{"formula": "bixbyite indium sesquioxide", "case": "point defect Ti_i, each chemical potential set to the energy per atom of the pure element", "xc": "rev-vdW-DF2 with HSE06 band edges", "remark": "a lower state may be missing; an unsure finite-size correction; not checked against measurements", "formation energy with the Fermi level at midgap [eV]": -4.90, "thermodynamically stable charge state at E_F = E_VBM + E_g/2 [e]": 4}
{"formula": "W(110) (clean surface)", "case": "reaction Hf(NEtMe)4 → C12H31HfN4* + H* (by C-H scission; Hf(NEtMe)4 = tetrakis(ethylmethylamido)hafnium), simulation cell cross-section 1.13 nm²", "xc": "RPBE//r²SCAN+rVV10", "remark": "not checked against measurements", "energy of the adsorbed products relative to the separated reactants [eV]": -0.27}
{"formula": "indium(III) phosphide (InP)", "case": "point defect Nb_In", "xc": "G0W0 from r²SCAN + r²SCAN+rVV10 relaxation energies", "remark": "less sure for a partly filled d or f shell; not converged with the cell's size; not checked against measurements", "E(+1/+2) - E_VBM [eV]": 0.46}
{"formula": "CN on RhAl(110) with mixed Al/Rh termination", "case": "cell cross-section 1.01 nm^2", "xc": "rev-vdW-DF2", "work function for an areal density of 5.9 adsorbates per nm² [eV]": 6.50, "average Bader charge per adsorbate at a coverage of 5.9 nm⁻² [e]": -0.83, "work function for an areal density of 7.9 adsorbates per nm² [eV]": 6.98, "average Bader charge per adsorbate at a coverage of 7.9 nm⁻² [e]": -0.75, "work function for an areal density of 15.8 adsorbates per nm² [eV]": 8.85, "average Bader charge per adsorbate at a coverage of 15.8 nm⁻² [e]": -0.55}
{"formula": "an antiparallel bilayer of HfS2 in AbC AcB stacking", "case": "sites lettered from the bottom, anions in capitals, doped by two symmetric gates, carriers at 300 K, atoms held fixed, steps are vacuum above minus below, each extrapolated to the plane midway between the outermost atoms", "xc": "LDA", "remark": "the same calculation in r2SCAN+rVV10 missed its lab check", "electrostatic potential difference across the stack at an electron concentration of 3×10¹³ cm⁻² [mV]": 17.5}
{"formula": "reaction MoO2(acac)2(g) + 3 H2O(g) → Mo(s) + 1/2 C2H4(g) + 9 HCHO(g)", "case": "acac: acetylacetonate", "xc": "RPBE//rev-vdW-DF2", "remark": "this method missed its lab check, putting depositions too far uphill", "ΔE_el for the reaction [eV]": 10.27, "Δ_rG at 200 °C, p_i = 1 bar for every gas [eV]": 5.14, "Δ_rG at 300 °C, p_i = 1 bar for every gas [eV]": 4.24, "Δ_rG at 400 °C, p_i = 1 bar for every gas [eV]": 3.34}
{"formula": "the aqueous cleavage of the W-O bond of WO2(OH)-OWO2OH (a cluster model of WO3) by HO2⁻ (keeping its O-O bond)", "case": "3 further explicit waters, etchant at 1 mol/L, a path on which the metal first binds the new group", "xc": "B3LYP-D4/C-PCM", "remark": "this method missed its lab check; rough, as its top isn't a saddle; the metal has fewer neighbors than in many solids, so may react far more easily than its film; the metal may hold too few waters; ωB97M-V's barriers on metals are below measured ones; forms with a further bridge, which can be much lower, were left out", "rise in G at 25 °C evaluated between the same two points as the ωB97M-V barrier [kJ mol⁻¹]": 22.7}
{"formula": "α-MoSi2", "sg": "I4/mmm", "xc": "r²SCAN + spin-orbit coupling + Boltzmann transport", "remark": "the same calculation in r2SCAN missed its lab check", "λ_a at 295 K, electron mean free path from (ρλ)_a/ρ_ph,a [nm]": 35.7, "electron mean free path λ along c at 295 K, from the ρλ product and the phonon-limited resistivity [nm]": 41.0, "current-weighted electron MFP along a at 295 K [nm]": 38.0, "electron mean free path along [001], weighted by contribution to the current, at 295 K [nm]": 42.0}